compound	case	method	remark	Hf 4f7/2 CLS relative to the substrate component [eV]
clean ($\bar{1}$11) face of HfO$_{2}$ in the monoclinic phase	surface Hf atom (bonded to 6 O, and to N of the adsorbate; 0.9 Å below the adsorbate-free surface's top heavy atom; one of 3 alike) beside the adsorbed product of the step Hf(NMe2)4 → Hf(NMe2)3* + NMe2*, adsorbed at an areal density of 0.76/nm²	HSE06 ΔSCF on r²SCAN+rVV10 geometries	its lab check passed, but had no case like this; the product may have lower forms; less sure for a transition metal in a compound	-0.02